Calculated properties

formula; case; functional; remark; ¹⁷O quadrupolar coupling constant C_Q [MHz]
amorphous In-Ga oxide (In:Ga = 2:1); "O atom (bonded to 3 In and 1 Ga; 3.41 Å from the defect) at an O vacancy (charge 0; the missing O was bonded to 3 In; nearest metals In at 1.7 Å, In at 2.0 Å, In at 2.2 Å, In at 3.2 Å and In at 3.3 Å)"; LAK on r2SCAN geometries; "such values missed their lab check; a learned potential made the glass"; 2.05
indium zinc oxide (amorphous, 5 In per 1 Zn); O atom (bonded to 4 In at 2.16 to 2.29 Å), melt-quench model no. 4, without defects; HSE06 on r2SCAN geometries; "such values missed their lab check; a learned potential made the glass"; 2.48